Calculated properties

1. HfZr2S2Se4 [P3m1], at 1.5 GPa: DFT (r2SCAN) theoretical band-gap energy 0.56 eV
2. BaRhCu2 [R-3m]: DFT (PBEsol) average volume per atom 20.9 Å³/atom